water attack on cluster-modeled SiO2 (Si(OH)2F-OSi(OH)3) with Si-O bond rupture in aqueous solution, associative mechanism in pure water, 3 extra explicit H2O, alternative to the lowest-energy path found; ωB97M-V/SMD//B3LYP-D4 (remark: this method missed its lab check); effective activation Gibbs energy at 25 °C (maximum rise above the lowest preceding minimum, reactants included) 56.4 kJ/mol
*Al(C2H5)3Br + *TiBr3 → *Al(C2H5)2Br + *Ti(C2H5)Br3 on Al-terminated Al3Ti(110); harmonic transition-state theory on RPBE//rev-vdW-DF2 (remark: the program warned about an electronic state; the barrier may be too low, as DFT didn't follow the whole path; a reactant or product has no intact minimum); base-10 logarithm of the per-site forward rate constant in s⁻¹ at 200 °C and unit coverages 3.8; base-10 logarithm of the per-site forward rate constant in s⁻¹ at 300 °C and unit coverages 5.2; base-10 logarithm of the per-site forward rate constant in s⁻¹ at 400 °C and unit coverages 6.2